Simulation summary

Ni<sub>3</sub>PdSb<sub>3</sub> (R-3m) by r²SCAN+rVV10 => energy of formation -0.25 eV per atom
Zr<sub>12</sub>O<sub>11</sub> (Pmm2), spin-unpolarized by r²SCAN => energy of formation -2.78 eV per atom
antifluorite potassium monoxide by r²SCAN => energy of formation -1.17 eV per atom [experiment: formation enthalpy = -363 kJ/mol (cubic)]
YCu4Au (F-43m) by r²SCAN => energy of formation -0.34 eV per atom
Ba<sub>2</sub>MoSnAs<sub>4</sub> (P-1) by r²SCAN => energy of formation -0.69 eV per atom
Pt2Au2IrO5 (Pmn21), no spin by r²SCAN => energy of formation -0.48 eV per atom
BeSn<sub>2</sub>N<sub>2</sub> (Pm) by r²SCAN => energy of formation -0.31 eV per atom
CaTiVCoCu (P3m1) by r²SCAN => energy of formation -0.12 eV per atom